Ca3Mn2O7 (Cmcm), -3.6% biaxial strain in the (001) plane by PBEsol (remark: doubtful) → energy relative to the unstrained cell 33.56 meV/atom
Sn5SiGe6 (P31m), +4.5% shear strain between [1-100] and [11-20] by PET-OMAD-S (machine-learned potential) → energy relative to the unstrained cell 4.390 meV/atom, shear stress 1.153 GPa
rhombohedral antimony(III) iodide (R-3), (0001) in-plane biaxial strain of +1% by PBE+D3(BJ) → energy relative to the unstrained cell 0.755 meV/atom, mean in-plane stress, positive in tension 0.292 GPa
MgCdHg2Te4 (Pmm2), +0.75% uniaxial strain along [001] by PBE → energy relative to the unstrained cell 0.130 meV/atom, uniaxial stress, positive in tension 0.164 GPa
AlF3 (Pm-3m), -2% biaxial strain in the (001) plane by PET-MAD-S 1.6 (machine-learned potential) → energy relative to the unstrained cell 10.64 meV/atom, mean in-plane stress, positive in tension -7.669 GPa
ZnPtNbY (Pm), (001) in-plane biaxial strain of -0.5% by CHGNet 0.3.0 (machine-learned potential) (remark: doubtful: it relaxed to a cell whose proportions differ from the given one's by over 8%) → energy relative to the unstrained cell 0.422 meV/atom, mean in-plane stress, positive in tension -0.630 GPa
Zn4Hg2Se3Te3 (P3m1), +6.75% shear deformation between [11-20] and [0001] by SevenNet-l3i5 (machine-learned potential) → energy relative to the unstrained cell 5.494 meV/atom, shear stress 0.885 GPa
NaMgAs (P4/nmm), -2.25% biaxial strain in the (001) plane, other dimensions held by WC → energy relative to the unstrained cell 6.628 meV/atom, mean in-plane stress, positive in tension -2.156 GPa